PBEsol gives a (001) slab of VAlO3 [P2_1/m, no. 11] (14.0-Å-thick slab) (remark: not the ground state) a vacuum work function of 5.64 eV. HSE06 predicts that a (001) slab of Sc5Co2 [C2/c, no. 15] (9.5-Å-thick slab) has a vacuum work function of 3.26 eV. HSE06 predicts that a (100) slab of Fe5Ni7 [C2/m, no. 12] (15.8-Å-thick slab) has a vacuum work function of 4.36 eV. HSE06 predicts that a (100) slab of YNi2SiP [I4mm, no. 107] (7.7-Å-thick slab) has a vacuum work function of 4.14 eV. HSE06 gives a (10-10) slab of ScZn2 [P6_3/mmc, no. 194] (9.0-Å-thick slab) a vacuum work function of 3.41 eV. HSE06 predicts that a thin film exposing the (10-11) face of PtAg2 (~11 Å thick ({511} of the parent cubic lattice)) has a vacuum work function of 4.49 eV. HSE06 predicts that a (110) slab of Heusler alloy TiRu2Ge (4.3-Å-thick slab) has a vacuum work function of 4.33 eV. BEEF-vdW gives a (101) slab of NiAuSn4 [P4/mmm, no. 123] (14.9-Å-thick slab) a vacuum work function of 4.37 eV.